Simulation summary

- ordered ZrSi1.5Ge0.5C2 (space group P3m1): DFT-LDA mean density of states in a window of roughly ±0.2 eV centred on EF 0.175 states/eV per atom
- ordered Ta0.5Nb0.5As0.5P0.5 (space group Imm2): WC mean density of states in a window of roughly ±0.2 eV centred on EF 0.148 states/eV per atom
- Pb5SiC2 (space group P3m1), biaxial ε∥ = -1.5%, (0001) plane: r2SCAN meta-GGA mean density of states in a window of roughly ±0.2 eV centred on EF 0.499 states/eV per atom, strain energy per atom 4.651 meV per atom, average in-plane stress (tensile positive) -2.376 GPa
- Pt3Pd3CoMn (space group P-4m2), constrained to the MnCoPd3Ni3 lattice: r2SCAN meta-GGA mean density of states in a window of roughly ±0.2 eV centred on EF 0.766 states/eV per atom, degree of spin polarisation around EF -11.25 %, maximum site-projected spin moment 3.834 μ_B
- ZrHf4CN4 (space group R3m), (0001) biaxial strain, ε∥ = +2%, ε⊥ = 0: DFT-LDA mean density of states in a window of roughly ±0.2 eV centred on EF 0.315 states/eV per atom
- AlNiLa2O6 (space group P4/mmm): DFT (PBEsol) mean density of states in a window of roughly ±0.2 eV centred on EF 0.190 states/eV per atom
- Ba3N (space group P63/mcm), under uniaxial strain of +1% in the [0001] direction, other dimensions fixed: PW91 mean density of states in a window of roughly ±0.2 eV centred on EF 0.782 states/eV per atom
- Cr3Ge2 (space group P-6m2): DFT-LDA mean density of states in a window of roughly ±0.2 eV centred on EF 0.685 states/eV per atom, isotropic shear modulus μ (Hill approximation) 69.86 GPa, aggregate Young's modulus Y (VRH) 188.6 GPa, elastic constant C11 314.2 GPa, elastic constant C12 185.5 GPa, elastic constant C13 127.3 GPa
- MoSiC2 (space group R3m): DFT (PBE) mean density of states in a window of roughly ±0.2 eV centred on EF 0.401 states/eV per atom, average Fermi velocity 3.045 10⁵ m/s
- TiSeTe, ultrathin sheet: DFT (PBEsol) mean density of states in a window of roughly ±0.2 eV centred on EF 0.458 states/eV per atom
- ordered TaW0.5Mo0.5C2 (space group Amm2), biaxial ε∥ = +3%, (010) plane: DFT (PBE) mean density of states in a window of roughly ±0.2 eV centred on EF 0.615 states/eV per atom
- TaScB2 (space group Pmn21), uniaxial strain ε = +0.75% along [010]: DFT (PBEsol) mean density of states in a window of roughly ±0.2 eV centred on EF 0.514 states/eV per atom, strain energy per atom 0.687 meV per atom, uniaxial normal stress (compression negative) 2.558 GPa
- Sr2NbAgO6 (space group Fm-3m), on the lattice of Sr2NbCuO6: DFT (PBE) mean density of states in a window of roughly ±0.2 eV centred on EF 0.254 states/eV per atom
- Cu2NiCo3 (space group Cm), uniaxial strain ε = -1% along [010]: DFT (PBE) mean density of states in a window of roughly ±0.2 eV centred on EF 1.010 states/eV per atom, degree of spin polarisation around EF -67.92 %, maximum site-projected spin moment 1.669 μ_B, strain energy per atom 0.798 meV per atom, uniaxial normal stress (compression negative) -2.121 GPa
- ordered W0.5Mo0.5N (space group P3m1), biaxial ε∥ = -1.5%, (0001) plane: DFT (PBEsol) mean density of states in a window of roughly ±0.2 eV centred on EF 0.628 states/eV per atom, strain energy per atom 7.232 meV per atom, average in-plane stress (tensile positive) -6.894 GPa
- Fe2BiTiO6 (space group R3), biaxial ε∥ = +2%, (0001) plane: DFT (PBEsol) mean density of states in a window of roughly ±0.2 eV centred on EF 0.769 states/eV per atom, maximum site-projected spin moment 3.551 μ_B, strain energy per atom 6.719 meV per atom, average in-plane stress (tensile positive) 4.963 GPa